Calculated properties

| formula | space group | functional | remark | result |
|---|---|---|---|---|
| P-3m1 Ag2BaS2(0001) on R-3 ZnTiO3(0001) | - | r2SCAN+rVV10 | - | interfacial work of separation 0.958 J/m2; shortest nearest-neighbor distance across the interface 2.45 Å; interface dipole Δ -0.523 eV |
| hexagonal AlB2 (0001)/rhombohedral Ba2NF (0001) junction | - | r2SCAN+rVV10 | this method failed a lab check: work of separation | interfacial work of separation 1.11 J/m2 |
| trigonal SnS2 (0001)/rhombohedral Te4O9 (0001) heterointerface | - | r2SCAN+rVV10 with HSE06 band edges | - | E_v(SnS2) - E_v(Te4O9) 0.270 eV; E_c(SnS2) - E_c(Te4O9) -1.07 eV |
| Pm-3m AuZn(110) on Fm-3m Cu(111), fit 3 | - | r2SCAN+rVV10 | - | interfacial work of separation 2.89 J/m2; shortest nearest-neighbor distance across the interface 2.47 Å; contact potential difference Φ(AuZn) − Φ(Cu) -0.0420 eV |
| tetragonal BAsO4 (100)/cubic ZnS (110) junction | - | r2SCAN+rVV10 | - | interfacial work of separation 0.344 J/m2; shortest nearest-neighbor distance across the interface 2.03 Å; interface dipole Δ 0.674 eV |
| tetragonal NaMgAs (001)/rhombohedral CuFeO2 (01-12) heterointerface | - | r2SCAN+rVV10 with HSE06 band edges | - | E_v(NaMgAs) - E_v(CuFeO2) 0.816 eV; E_c(NaMgAs) - E_c(CuFeO2) 0.856 eV |
| cubic Au (100) deposited on cubic ZnSe2 (100) | - | r2SCAN+rVV10 with HSE06 band edges | this method failed a lab check: a barrier's change between two metals on one substrate | n-type SBH 1.09 eV; p-type SBH 0.560 eV |
| cubic ZrRh3 (100)/cubic InAs (100) junction | - | r2SCAN+rVV10 | this method failed a lab check: work of separation | interfacial work of separation 3.09 J/m2 |
| monolayer Bi2Te3 on Ag(110) | - | r2SCAN+rVV10 with HSE06 band edges | this method failed a lab check: a barrier's change between two contacts, against spectra | p-type SBH 1.49 eV |
| tetragonal TiAl3 (101)/cubic LaH2 (111) junction | - | r2SCAN+rVV10 | - | interfacial work of separation 2.08 J/m2; shortest nearest-neighbor distance across the interface 1.88 Å; contact potential difference Φ(TiAl3) − Φ(LaH2) 1.87 eV |
| hexagonal PdTe (10-10)/orthorhombic ZrO2 (110) junction | - | r2SCAN+rVV10 | this method failed a lab check: work of separation | interfacial work of separation 0.580 J/m2 |
| perovskite SrHfS3 | Pnma | DFT-HSE06 | - | computed minimum direct band gap 2.32 eV; bandgap calculated with spin–orbit coupling (SOC) 2.22 eV |
| trigonal CaZn2P2 (0001)/cubic CdS (111)A heterointerface | - | r2SCAN+rVV10 with HSE06 band edges | - | E_v(CaZn2P2) - E_v(CdS) 1.52 eV; E_c(CaZn2P2) - E_c(CdS) 0.909 eV |
| SnGa2MgN4 | Pmn21 | r2SCAN+rVV10 | - | formation energy per atom -0.62 eV atom⁻¹ |
| Zn0.1875Cd0.8125Se/Zn0.625Mg0.375S0.1875Se0.8125 on InP(001) | - | HSE06+SOC | - | E_c(Zn0.625Mg0.375S0.1875Se0.8125) - E_c(Zn0.1875Cd0.8125Se) 0.797 eV; E_v(Zn0.1875Cd0.8125Se) - E_v(Zn0.625Mg0.375S0.1875Se0.8125) 0.324 eV; computed E_g(Zn0.1875Cd0.8125Se) 1.46 eV; computed E_g(Zn0.625Mg0.375S0.1875Se0.8125) 2.58 eV |
| orthorhombic CuTe (001) deposited on cubic ZnSe (110) | - | r2SCAN+rVV10 with HSE06 band edges | this method failed a lab check: a barrier's change between two metals on one substrate | n-type SBH 1.12 eV; p-type SBH 1.22 eV |
| tetragonal Sn (101)/cubic Dy2O3 (110) junction | - | r2SCAN+rVV10 | this method failed a lab check: work of separation | interfacial work of separation 0.911 J/m2 |
| Fm-3m CaF2(111) on F-43m GaAs(111)A, fit 3 | - | r2SCAN+rVV10 with HSE06 band edges | - | E_v(CaF2) - E_v(GaAs) -5.90 eV; E_c(CaF2) - E_c(GaAs) 2.29 eV |
| cubic ScAl3 (110) deposited on cubic CdS (110) | - | r2SCAN+rVV10 with HSE06 band edges | this method failed a lab check: a barrier's change between two metals on one substrate | n-type SBH 0.0528 eV; p-type SBH 2.06 eV |
| F-43m GaAs(100) on Pnma YCuS2(100) | - | r2SCAN+rVV10 with HSE06 band edges | - | E_v(GaAs) - E_v(YCuS2) 1.52 eV; E_c(GaAs) - E_c(YCuS2) 0.173 eV |
| rhombohedral B6P (10-11)/cubic AlSb (110) junction | - | r2SCAN+rVV10 | - | interfacial work of separation 2.06 J/m2; shortest nearest-neighbor distance across the interface 2.13 Å; interface dipole Δ 0.970 eV |
| cubic Au (111)/orthorhombic BiTaO4 (100) junction, fit 2 | - | r2SCAN+rVV10 | - | shortest nearest-neighbor distance across the interface 2.27 Å; interface dipole Δ 0.512 eV |
| junction between Ge0.34375Si0.65625 and Ge0.0625Si0.9375, coherently strained to (110)-oriented Si0.75Ge0.25 | - | HSE06+SOC | - | E_c(Ge0.0625Si0.9375) - E_c(Ge0.34375Si0.65625) -0.140 eV; E_v(Ge0.34375Si0.65625) - E_v(Ge0.0625Si0.9375) 0.219 eV; computed E_g(Ge0.34375Si0.65625) 0.975 eV; computed E_g(Ge0.0625Si0.9375) 1.06 eV |
| rhombohedral GeSb2Te4 (0001)/cubic Si (100) junction, fit 4 | - | r2SCAN+rVV10 | - | interfacial work of separation 1.09 J/m2; shortest nearest-neighbor distance across the interface 2.50 Å; interface dipole Δ 0.607 eV |